PBEsol on r2SCAN geometries predicts that one Li interstitial in carbon-doped oxide (SiCOH) with one in four bridges being CH2 (q = +1 e, Fermi level in mid-gap, arithmetic mean over the global-minimum sites of the cells) (remark: not checked against measurements; the glass is a bond-switching model) has a dissolution energy relative to bulk Li of -1.06 eV and a solution energy relative to a free Li atom of -2.73 eV.
RPBE on r2SCAN geometries gives a tungsten-on-niobium substitution (WNb) in NbC (Fm-3m) (remark: not checked against measurements; the ideal crystal is unstable in this method) a heat of solution of tungsten (references: bulk W and bulk Nb) of 1.57 eV.
RPBE on r2SCAN geometries predicts that Mg on Si's site in TiSi2 (Fddd) (rich limits set by the pure elements or spontaneous vacancies, ignoring other compounds) (remark: not checked against measurements) has a dissolution energy of Mg from bulk Mg (Ti-rich) of 0.77 eV and a dissolution energy of Mg from bulk Mg (Si-rich) of 1.55 eV.
r2SCAN+rVV10 on r2SCAN geometries predicts that an extra Mo atom in hydrogenated amorphous silicon nitride (SiN:H) with 20% H (charge 0, mean over cells' lowest sites) (remark: not checked against measurements; the glass is a bond-switching model; the glass settled further in some cells) has a dissolution energy relative to bulk Mo of 2.74 eV and a solution energy relative to a free Mo atom of -3.24 eV.